Task: estimate the PET-OMAD-S+D3(BJ) (machine-learned potential) result for InSbSe in Pm.
Answer: volume per atom 30.2 A^3/atom

Q: What does DFT-HSE06 give for Ta₃NbSe₃S₃ in Pm?
A: The volume per atom is 19.0 A^3/atom.